Computed values

[r2SCAN] LiICl2 (No. 194): ΔH_f = -1.13 eV atom⁻¹
[DSH] TaAsO5 (No. 129): calculated lowest direct bandgap = 7.423 eV
[PET-OMAD-S (machine-learned potential)] Rh2LaSi2N (No. 139), +4.5% biaxial strain parallel to (100): strain-induced change in total energy = 46.28 meV/atom, mean in-plane stress (negative in compression) = 10.34 GPa
[PBEsol] SnZnAu2S3Se (No. 1) (remark: doubtful): mean electronic dielectric constant ε_∞ = 10.93, orientationally averaged refractive index in the long-wavelength limit = 3.306